Simulation summary

bare (10-10)-oriented β-Si<sub>3</sub>N<sub>4</sub> surface, S atom (bonded to 2 H, and to Si of the surface) of intact adsorbed H2S, coverage 0.76 per nm² by HSE06 ΔSCF on r2SCAN+rVV10 geometries (remark: its lab check passed, but had no case like this; less sure, as electrons probably drifted into a level that the hole pulls down) → E<sub>B</sub>(S 2p3/2) (adsorbate-free surface E<sub>vac</sub> = 0, calibrated to one experimental line) 172.08 eV
adsorbate-free Al (111) facet, Al atom (in C2H6Al; bonded to 2 C, and to Al of the surface) of the adsorbed product of the step AlMe3 → AlMe2* + Me*, coverage 0.91 per nm² by r2SCAN ΔSCF on r2SCAN+rVV10 geometries (remark: its lab check passed, but had no case like this; the product may have lower forms) → Al 2p3/2 core-level binding energy relative to E<sub>F</sub> (calibrated against one experimental peak) 72.51 eV, Al 2p3/2 binding energy shift relative to the substrate peak -0.14 eV, initial-state component of the Al 2p3/2 binding energy shift with respect to the substrate line -0.53 eV, relaxation contribution to the Al 2p3/2 chemical shift with respect to the substrate peak 0.39 eV
GaAs, nearest-neighbor As<sub>Ga</sub>–Be<sub>Ga</sub> pair, in its lowest form at each charge by HSE06 hybrid DFT → lowest principal value of the defect elastic dipole, q = +1, Fermi energy at the valence-band maximum (expansion positive) -4.2 eV, middle of the three eigenvalues of the elastic dipole P, charge state q = +1, Fermi level pinned at the VBM, P > 0 for expansion -4.1 eV, highest principal component of the elastic dipole tensor, P<sub>max</sub> (charge state +1, Fermi level at the valence band maximum, positive for expansion of the host) -3.7 eV
the reactant complex of the gas-phase protolysis W(CH3)6 + HCOOH → W(HCOO)(CH3)5 + CH4, singlet by PBE0-D3(BJ)//ωB97X-D3(BJ) (remark: not checked against measurements) → ΔH(298 K) relative to separated reactants -6.1 kJ/mol
cluster of 6 manganese atoms on hydroxylated monoclinic HfO<sub>2</sub>(-111) with terminal and bridging OH densities of 2.3 and 2.3 per nm², unreacted with the surface by r2SCAN+rVV10 (remark: this method missed its lab check; rests on an intact structure that is metastable against reacting with the surface; the flat form isn't level) → energy of the heaped or upright form relative to the flat-lying form -0.67 eV
bare amorphous InGaZnO4, etch step COF2(g) → COF (on 1 Ga and 1 O) + F (on 2 Zn), with the surface's O-Ga and In-O formed (COF2 breaking its C-F bond), 1.16 nm² cell by r2SCAN+rVV10 (remark: one patch of a glass that a learned potential made) → ΔE<sub>ZPE</sub> for forming the product from the separated reactants 0.06 eV
clean In<sub>2</sub>O<sub>3</sub>(111) surface of the bixbyite phase, reaction In(OCH3)* + CH3OH(g) → In(OCH3)2* + H* (on O) at a top In atom (originally bonded to 5 O), 1.78 nm² cell by r2SCAN+rVV10 (remark: not checked against measurements; a state may be metastable) → ligand-uptake reaction energy -0.93 eV
individual W atom on the (100) surface of Fe by RPBE → exchange-reaction energy with a surface atom -0.996 eV
a regular Si atom (as a self-trapping site) near the interface of SiO2 on Si3N4, 5.4 Å into the amorphous Si3N4 from interface 1, at a site bonded to 4 N by HSE06 hybrid DFT (remark: one site in one model; the carrier is trapped on other atoms nearby; this method missed its lab check) → thermodynamic transition level ε(0/-1) relative to the valence band maximum of amorphous Si<sub>3</sub>N<sub>4</sub> 3.32 eV, depth of the (0/-1) defect level below the conduction band edge of amorphous Si<sub>3</sub>N<sub>4</sub> 1.13 eV, thermodynamic transition level ε(0/-1) relative to the valence band maximum of amorphous SiO<sub>2</sub> 5.73 eV, depth of the (0/-1) defect level below the conduction band edge of amorphous SiO<sub>2</sub> 1.74 eV
TiO<sub>2</sub>:S (rutile, 1 S_O in 16 f.u.), stress-free, space group Fmm2 by r2SCAN+rVV10 (remark: not checked against measurements; the rutile cell can't hold a distortion that may lower it) → O-projected weight of the valence band edge 0.53, S-projected weight of the valence band edge 0.28, Ti-projected weight of the valence band edge 0.19, Ti contribution to the conduction band minimum 0.96
hexagonal La<sub>2</sub>O<sub>3</sub> (P-3m1), Cu<sub>La</sub> center, charge +2, spin 1, about C1 symmetry, nucleus: O with 5 La at 2.67 to 2.78 Å and 2 O at 2.95 to 2.98 Å, with the most spin, mean of 2 alike by PBEsol on HSE06 geometries (remark: a lower, rearranged state exists) → isotropic hyperfine interaction with the oxygen-17 nucleus -9.71 MHz, ¹⁷O dipolar hyperfine coupling T (A∥ = a<sub>iso</sub> + 2T) -40.1 MHz, C<sub>Q</sub>(¹⁷O) -9.38 MHz, spin density integrated over the atom's Voronoi cell 0.577 electrons
WC (P-6m2), WC-type structure, in uniaxial strain normal to (10-10), lateral lattice held by r2SCAN meta-GGA → Cauchy stress at 1.2% tensile strain 8.57 GPa, Cauchy stress at 3% tensile strain 20.5 GPa, Cauchy stress at 6% tensile strain 37.3 GPa, Cauchy stress at 9% tensile strain 51.0 GPa, Cauchy stress at 12% tensile strain 61.7 GPa, Cauchy stress at 15% tensile strain 69.3 GPa
B-N bond hydrolysis of B(OH)<sub>2</sub>-NHBH<sub>2</sub> (BN cluster model) in water, 3 further explicit waters, in pure water, associative path by PBE0-D3(BJ)/SMD//B3LYP-D4 (remark: this method missed its lab check; a structure keeps a stray imaginary mode) → Gibbs energy change from the separated reactants to the first intermediate (adduct) at 25 °C 42.5 kJ/mol
reaction Zr(cyclo[CCHCHCHCH])Cl3* → ZrCl3* + cyclo[CCHCHCHCH]* on Al-terminated D023-ZrAl3(110) by optB88-vdW//rev-vdW-DF2 (remark: the same calculation in rev-vdW-DF2 missed its lab check) → transition-state energy relative to the adsorbed reactant 1.39 eV
greenockite (CdS), Au<sub>Cd</sub> center by r2SCAN+rVV10 with HSE06 band edges + a polaron self-interaction correction (remark: spin-orbit coupling matters here, and is left out; less sure for a partly filled d or f shell; may be too deep; this method missed its lab check) → (0/1-) thermodynamic transition level above the valence band edge 1.09 eV, (0/1-) thermodynamic transition level below the conduction band edge 1.14 eV
the reaction Al(C2H5)2Cl* → Al(C2H5)2* + Cl* on Al/Ru-terminated RuAl(110) by harmonic transition-state theory on optB88-vdW//rev-vdW-DF2 (remark: the same calculation in rev-vdW-DF2 missed its lab check on barriers) → log10(k<sub>f</sub>/s⁻¹) at 200 °C 10.4, log10(k<sub>f</sub>/s⁻¹) at 300 °C 10.9, log10(k<sub>f</sub>/s⁻¹) at 400 °C 11.2, log₁₀(k_−1/s⁻¹), reverse step, per site with θ = 1 for each reacting adsorbate, T = 300 °C 11.6, log₁₀ of the surface reaction probability per collision from the gas phase at 300 °C 0.0
ZrHfO<sub>4</sub> (Pc), nearest-neighbor Si<sub>Hf</sub>–V<sub>O</sub> pair, polar orthorhombic phase, Hf and Zr in alternate (001) planes, charge +1, spin 1/2, on the O site with 2 Hf and 2 Zr at a mean 2.19 Å, about C1 symmetry by HSE06 hybrid DFT (remark: this charge is never the stable one) → summed spin population Σρ(Hf) 0.29 electrons, summed spin population Σρ(O) 0.30 electrons, summed spin population Σρ(Si) 0.00 electrons, summed spin population Σρ(Zr) 0.41 electrons
RhAl (Pm-3m), Au migration by the vacancy mechanism, on Al's site, paired with a vacancy of Al by PBEsol on r2SCAN geometries (remark: not checked against measurements) → E<sub>b</sub>(solute–vacancy), with E<sub>b</sub> > 0 for attraction -0.09 eV
the aqueous cleavage of the Si-N bond of Si(CH2SiH3)(OH)2-NHSiH3 (a cluster model of SiCN) by H2F3⁻, 3 further explicit waters, etchant at 1 mol/L, associative path by LC-ωPBE-D3(BJ)/SMD//B3LYP-D4 (remark: this method missed its lab check) → complexation free energy at 25 °C (reactant complex minus separated reactants) 33.1 kJ/mol, Gibbs free energy change at 25 °C from the separated reactants to transition state 1 (Si-F bond-forming step) 61.2 kJ/mol, free energy ΔG of the reaction intermediate referenced to infinitely separated reactants (adduct, 25 °C) 5.3 kJ/mol, relative Gibbs energy of the post-reaction complex (25 °C, separated reactants as zero) -29.9 kJ/mol
hydroxylated α-cristobalite SiO<sub>2</sub>(101) (single silanols, 4.9 OH/nm²), reaction O-SiMe2(NMe2)* + O → O-SiOMe(NMe2)* + Me (ligand's substitution by a radical; following O-H* + SiMe2(NMe2)2 → O-SiMe2(NMe2)* + HNMe2; the grafted Si is bonded to one O of the surface), 1.63 nm² cell by r2SCAN+rVV10 → highest occupied level of the slab relative to the vacuum level before the reaction -6.13 eV, vacuum-referenced LUMO level of the slab prior to the reaction -1.00 eV, vacuum-aligned highest occupied eigenvalue of the slab in the final state without any gas-phase product -6.83 eV, lowest unoccupied orbital energy of the slab on the vacuum scale after the step, once any gaseous product has left -5.21 eV
IrSi (Pnma), interstitial P, another low site, P takes a site of Si and pushes that atom out, P next to 6 Ir and 2 Si, host Si displaced off the lattice sites, 0.06 Å from the nearest ideal Si site by r2SCAN meta-GGA (remark: rough, from a coarse k-mesh) → relaxation volume 13.9 Å3
Zn substituting for Ti at the (113) twin boundary in C54 TiSi2, one solute atom per 0.72 nm², with a the shortest axis and c the longest by r2SCAN meta-GGA (remark: not checked against measurements; the fracture surfaces are metastable) → ΔW<sub>sep</sub> per solute atom (Rice-Wang), as-cleaved solute site, negative for embrittlement -0.55 eV, work of separation with solute minus that without, per area (solute not moved to another surface site after cleavage) -0.12 J m-2, E(solute at its as-cleaved free-surface site) − E(solute substituted in bulk TiSi<sub>2</sub>) -2.28 eV
amorphous In-Ga mixed oxide with a molar In-to-Ga ratio of 1:5, O atom (neighbours Ga at 1.81 Å (which has 4 O), Ga at 1.82 Å (4 O)), defect-free, quenched sample 8, 1 eV broadening, energy scale calibrated to ZnO's measured peak by LAK with a full core hole on r2SCAN geometries (remark: such values missed their lab check; a learned potential made the glass) → photon energy at which the O K-edge absorption cross section first reaches 0.25 Mb 531.57 eV, centroid energy of the O K-edge absorption spectrum between 528 and 548 eV 538.85 eV, O K-edge NEXAFS peak position (1st of 5) 534.1 eV, energy position of oxygen K-edge XANES peak 2 of 5 536.3 eV, energy of the 3rd of 5 absorption maxima at the oxygen K edge 538.2 eV, energy of the 4th of 5 peaks in the oxygen K-edge X-ray absorption spectrum 541.4 eV
GaN, N<sub>Ga</sub> center, charge +3, Cs symmetry, local vibrational mode: the 2nd highest of 6 by r2SCAN meta-GGA → harmonic vibrational wavenumber 923 cm-1, ν̃_harm (¹⁴N → ¹⁵N at the defect's N) 902 cm-1, harmonic wavenumber ν̃ with one nitrogen-14 atom 1.31 Å from the defect's nitrogen replaced by nitrogen-15 918 cm-1
intermediate species in the vapor-phase ligand exchange of W(CH<sub>3</sub>)<sub>3</sub>F<sub>3</sub> with Al(CH<sub>3</sub>)<sub>3</sub> producing W(CH<sub>3</sub>)<sub>4</sub>F<sub>2</sub> and Al(CH<sub>3</sub>)<sub>2</sub>F, singlet, with both the old and the new bonds by ωB97X-D3(BJ) → molar entropy at 298 K and 1 bar referenced to the isolated reactants -205.3 J/(mol K), Hirshfeld charge of the first reactant fragment 0.01 e
an adatom of As on free-standing monolayer 2H-WS2 by rev-vdW-DF2 (remark: not checked against measurements) → binding energy of the free neutral atom to the sheet (positive if bound) 0.46 eV
InAs (F-43m), in biaxial tension in (111), equal strains in the plane, free along its normal by r2SCAN meta-GGA → E<sub>strain</sub> at 12% biaxial strain 236.2 meV/atom, E<sub>strain</sub> at 14% biaxial strain 305.3 meV/atom, E<sub>strain</sub> at 16% biaxial strain 378.5 meV/atom, E<sub>strain</sub> at 18% biaxial strain 454.6 meV/atom, E<sub>strain</sub> at 20% biaxial strain 532.7 meV/atom, E<sub>strain</sub> at 22% biaxial strain 611.7 meV/atom
VN (P-6m2), Pt<sub>N</sub> center, rich limits set by the pure elements or spontaneous vacancies, ignoring other compounds by r2SCAN meta-GGA (remark: not checked against measurements; may not be converged with the cell's size) → heat of solution of bulk platinum at the V-rich limit 7.28 eV, heat of solution of bulk platinum at the N-rich limit 9.99 eV
Nb (Im-3m), substitutional Sb (Nb site) at the 1/2⟨111⟩ dislocation of screw character, Burgers vector 1/2⟨111⟩, line along ⟨111⟩, one defect per 8.5 Å of line by DFT (PBEsol) (remark: the same calculation in r2SCAN missed its lab check in other metals; only the best place tried, as it's hardly bound or is repelled) → defect–dislocation binding energy, positive for attraction -0.01 eV
bare Ta(110), ordered monolayer of the thiol C12H23F3S (R-SH → RS* + ½ H2, R = 12,12,12-trifluorododecyl) by r2SCAN+rVV10 on rev-vdW-DF2 geometries (remark: this kind of calculation missed its lab check) → packing density with the lowest energy per molecule among 3.26, 3.72 and 4.35 3.26 molecules/nm²
CF<sub>2</sub> adsorbed on AlN(10-10) with one NH<sub>2</sub> on each top Al and one H on each top N, coverage 1.08 per nm², reacted: CHF2 (with H from the surface, on N) by RPBE-D3//r2SCAN+rVV10 (remark: not checked against measurements; other products may be lower) → energy of reactive adsorption from the gas phase, negative for exothermic adsorption -2.79 eV
zinc-blende SiGe (F-43m), Ga on Si's site next to a vacancy of Ge, an ordered alloy, net spin 0 μB at charge +1 and 1 μB at charge 0 by HISS (remark: the same atoms are lower as another defect; the carrier changes its orbital on the way; such barriers missed their lab check, and real ones can be far lower) → classical hole-capture energy barrier from the crossing of the configuration-coordinate curves, initial charge 0 0.00 eV